Simulation summary

Q: What does hybrid DFT (HSE06) give for the point defect Oᵢ in cubic Y₂O₃ (Ia3̄, no. 206) (charge -1, spin 1/2, about C1 symmetry, nucleus: Y with 6 O at 2.24 to 2.30 Å, 4.21 Å from the atom with the most spin) (remark: this charge is never the stable one; the isotropic part lacks core polarization)?
A: The principal ⁸⁹Y hyperfine value (smallest in size) is -1.98 MHz, the principal ⁸⁹Y hyperfine value (middle in size) is -2.01 MHz and the principal ⁸⁹Y hyperfine value (largest in size) is -6.01 MHz.